{"compound": "S2O3F4", "space_group": "R3, no. 146", "method": "r2SCAN+D4", "formation energy [eV/atom]": -1.5}
{"compound": "Mn2GeO6", "space_group": "P-31m", "method": "r²SCAN", "formation energy [eV/atom]": -1.9}
{"compound": "Fe3TiO6", "space_group": "P1, no. 1", "method": "r2SCAN+U", "formation energy [eV/atom]": -2.1}
{"compound": "NaMnP", "space_group": "P4/nmm, no. 129", "method": "r2SCAN+rVV10", "formation energy [eV/atom]": -0.7}
{"compound": "TmNiSi2", "space_group": "Cmcm", "method": "PBE", "formation energy [eV/atom]": -0.8}
{"compound": "Li2Mn3S4", "space_group": "Pban, no. 50", "method": "r2SCAN+rVV10", "formation energy [eV/atom]": -1.1}
{"compound": "ScVRe", "space_group": "Imma, no. 74", "method": "PBE", "formation energy [eV/atom]": -0.2}
{"compound": "NiAl2", "space_group": "I4/mcm, no. 140", "method": "PBE", "formation energy [eV/atom]": -0.5}
{"compound": "Zr2Re3Ru", "space_group": "P63/mmc, no. 194", "method": "PBE", "formation energy [eV/atom]": -0.4}
{"compound": "GaAl2CrO6", "space_group": "R3", "method": "r2SCAN+U", "formation energy [eV/atom]": -2.8}
{"compound": "K2Pd3Te4", "space_group": "Fmmm, no. 69", "method": "r²SCAN", "formation energy [eV/atom]": -0.7}
{"compound": "K2NbBr4F2", "space_group": "C2/m", "method": "r2SCAN+rVV10", "formation energy [eV/atom]": -2.1}